| crystal | symmetry | method | DOS within ~0.2 eV of E<sub>F</sub> [states/eV per atom] |
|---|---|---|---|
| Ga<sub>2</sub>PdPtTi<sub>2</sub> | P-6m2, no. 187 | rSCAN | 0.597 |